cubic Bi4Au3La3 in #220 was studied in Boltzmann equation in r2SCAN, where its relative coherence contribution to the lattice thermal conductivity at 300 K (BTE, r2SCAN) equals 9.25 %, its ratio of maximum to minimum directional lattice thermal conductivity at 300 K from the Boltzmann transport equation with the r2SCAN functional equals 1.00, its lattice thermal conductivity along the least conductive direction at 300 K (BTE, r2SCAN) equals 1.32 W m-1 K-1, its mean relative phonon linewidth at 300 K (BTE, r2SCAN) equals 1.66 % and its mean phonon thermal conductivity at 300 K calculated with the r2SCAN functional equals 1.32 W m-1 K-1.
cubic Co4YCa in #216 was studied in r2SCAN+DMFT at 600 K with a fixed double counting, where its relative change in ρ at one-tenth of the assumed scattering rate equals 58 %.
orthorhombic Mn2Ca3O7 in #36 was studied in r2SCAN+U, where its Λ50 (r2SCAN+U phonon BTE, 300 K) equals 37.5 nm and its four-phonon contribution to the total scattering rate of heat-carrying phonons at 300 K (BTE, r2SCAN+U) equals 10.2 %.
Within r2SCAN, cubic AlGa7P8 in #216 is found to have a net spin moment of 0.00 μB per atom.
A (011)-oriented surface of orthorhombic Ru2Ta in #62 was studied in r2SCAN, where its E_surf equals 3.02 J m-2.
orthorhombic Pr2O5C in #42 was studied in r2SCAN, where its min. mode Gruneisen parameter at Γ (wavenumbers over 50 cm⁻¹) equals 0.02, its mode Grüneisen parameter of the highest-frequency zone-center phonon equals 0.25, its slope of wavenumber versus pressure for the highest mode at the Brillouin zone centre equals 3.69 cm⁻¹ per GPa, its maximum zone-center phonon frequency without the nonanalytic correction equals 1474 cm⁻¹, its pressure shift rate dν/dP of the highest-wavenumber Raman band equals 3.69 cm⁻¹ per GPa and its bulk modulus under hydrostatic pressure equals 99 GPa.
Within r2SCAN+rVV10, tetragonal ThLa in #123 is found to have an average volume per atom of 32.7 Å³/atom.
Within r2SCAN, cubic Ga3Fe13 in #221 is found to have a largest local moment of 2.79 μ_B, a magnetization of 2.01 T, an abs(P(EF)) of 48 % and a magnetic energy difference ΔE = E_other − EFM (lowest-energy other order) of 111 meV per magnetic atom.